{"compound": "MgLaSb2", "space_group": "P4/nmm", "system": "neutral Mg-on-Sb antisite (8-fold site), 32-atom cell, from the pure elements", "method": "HSE06", "remark": "doubtful: it includes the strain energy of another functional's geometry", "energy of formation [eV]": 1.3}
{"compound": "Ba3CaSn2O9", "space_group": "P-3m1, #164", "system": "neutral Ba monovacancy (V_Ba) (site 1 of 2), 30-site supercell, all Δμ = 0 relative to the elemental phases", "method": "r2SCAN", "energy of formation [eV]": 10.5}
{"compound": "Hf5CN4", "space_group": "I4/mmm", "system": "neutral N vacancy (site 1 of 2), 50-atom cell, from the pure elements", "method": "r2SCAN", "remark": "doubtful", "energy of formation [eV]": 3.7}
{"compound": "Ti2Nb3CN4", "space_group": "P-6m2, #187", "system": "neutral Ti monovacancy (V_Ti), 40-site supercell, all Δμ = 0 relative to the elemental phases", "method": "HSE06", "remark": "doubtful: it includes the strain energy of another functional's geometry", "energy of formation [eV]": 3.7}
{"compound": "Ba3Ti2MoO9", "space_group": "P-3m1, #164", "system": "neutral Ti monovacancy (V_Ti), 30-site supercell, all Δμ = 0 relative to the elemental phases", "method": "r²SCAN-L", "remark": "doubtful: it includes the strain energy of another functional's geometry", "energy of formation [eV]": 6.0}
{"compound": "Ni3CuAl2", "space_group": "Cmmm, #65", "system": "neutral Al monovacancy (V_Al), 36-site supercell, all Δμ = 0 relative to the elemental phases", "method": "PBEsol", "energy of formation [eV]": 2.7}
{"compound": "Ir4InSe8", "space_group": "I-4m2, #119", "system": "neutral In-on-Se antisite defect (In_Se) (3-fold site), 26-site supercell, all Δμ = 0 relative to the elemental phases", "method": "PBEsol", "energy of formation [eV]": 1.0}
{"compound": "Cd4SnSe5", "space_group": "C2/m, #12", "system": "neutral Cd monovacancy (V_Cd) (site 1 of 2), 30-site supercell, all Δμ = 0 relative to the elemental phases", "method": "LDA", "remark": "doubtful: it includes the strain energy of another functional's geometry", "energy of formation [eV]": 1.3}
{"compound": "BaSrCaFeO6", "space_group": "F-43m, #216", "system": "neutral H interstitial defect (H_i), 30-site supercell, all Δμ = 0 relative to the elemental phases", "method": "BEEF-vdW", "remark": "doubtful: it includes the strain energy of another functional's geometry", "energy of formation [eV]": -1.5}
{"compound": "LuScS2Br2", "system": "neutral Lu-on-Sc antisite in a sheet, 36-atom cell, from the pure elements", "method": "HSE06", "remark": "doubtful: it includes the strain energy of another functional's geometry", "energy of formation [eV]": -0.4}
{"compound": "Y6BS5", "space_group": "C2/m, #12", "system": "neutral S self-interstitial (S_i), 36-site supercell, all Δμ = 0 relative to the elemental phases", "method": "r2SCAN", "energy of formation [eV]": 1.0}
{"compound": "La3Cu4Zn7", "space_group": "C2/m", "system": "neutral Cu vacancy (9-fold site), 28-atom cell, from the pure elements", "method": "HSE06", "remark": "doubtful: it includes the strain energy of another functional's geometry", "energy of formation [eV]": 0.7}
{"compound": "chalcopyrite GaAlAs2", "system": "neutral Ga-on-As antisite defect (Ga_As), 40-site supercell, all Δμ = 0 relative to the elemental phases", "method": "r²SCAN+D4", "remark": "doubtful: it includes the strain energy of another functional's geometry", "energy of formation [eV]": 3.0}
{"compound": "BaLaO", "space_group": "P4/nmm, #129", "system": "neutral O monovacancy (V_O), 24-site supercell, all Δμ = 0 relative to the elemental phases", "method": "GAM", "remark": "doubtful: it includes the strain energy of another functional's geometry", "energy of formation [eV]": 5.7}
{"compound": "CsMg3CdAs3", "space_group": "Pmm2, #25", "system": "neutral Mg-on-Cd antisite defect (Mg_Cd), 32-site supercell, all Δμ = 0 relative to the elemental phases", "method": "MACE-MPA-0 (machine-learned potential)", "energy of formation [eV]": -0.7}
{"compound": "BaSrZnAs2", "space_group": "Cmc2_1, #36", "system": "neutral As monovacancy (V_As) (6-fold site), 30-site supercell, all Δμ = 0 relative to the elemental phases", "method": "PET-OMat-S (machine-learned potential)", "energy of formation [eV]": 2.6}
{"compound": "V2ReMoS8", "space_group": "Pmm2", "system": "neutral Mo interstitial, 24-atom cell, from the pure elements", "method": "vdW-DF-cx", "remark": "doubtful: it includes the strain energy of another functional's geometry", "energy of formation [eV]": 2.3}
{"compound": "In2AlPAs2", "space_group": "P-3m1, #164", "system": "neutral In-on-Al antisite defect (In_Al), 24-site supercell, all Δμ = 0 relative to the elemental phases", "method": "SevenNet-l3i5 (machine-learned potential)", "energy of formation [eV]": 0.7}
{"compound": "CoPbO6At", "space_group": "P312, #149", "system": "neutral O monovacancy (V_O), 27-site supercell, all Δμ = 0 relative to the elemental phases", "method": "r²SCAN+rVV10", "remark": "doubtful: the cell isn't fully relaxed", "energy of formation [eV]": 1.2}
{"compound": "TaMo2Si6", "space_group": "C222", "system": "neutral Ta vacancy, 36-atom cell, from the pure elements", "method": "r²SCAN+SOC", "remark": "doubtful: it includes the strain energy of another functional's geometry", "energy of formation [eV]": 3.3}
{"compound": "CsSnF3", "space_group": "Pnma", "system": "neutral F vacancy (site 2 of 3), 40-atom cell, from the pure elements", "method": "PBEsol", "energy of formation [eV]": 4.9}
{"compound": "GaAl3PAs3", "space_group": "P3m1, #156", "system": "neutral Al monovacancy (V_Al) (next to 4 As), 32-site supercell, all Δμ = 0 relative to the elemental phases", "method": "PBEsol", "remark": "doubtful", "energy of formation [eV]": 3.6}
{"compound": "RhPO5", "space_group": "C2/c, #15", "system": "neutral Rh monovacancy (V_Rh), 28-site supercell, all Δμ = 0 relative to the elemental phases", "method": "BEEF-vdW", "remark": "doubtful: it includes the strain energy of another functional's geometry", "energy of formation [eV]": 6.6}
{"compound": "Mg4Rh2AuCu", "space_group": "R-3m, #166", "system": "neutral Cu monovacancy (V_Cu), 32-site supercell, all Δμ = 0 relative to the elemental phases", "method": "r2SCAN", "energy of formation [eV]": 0.5}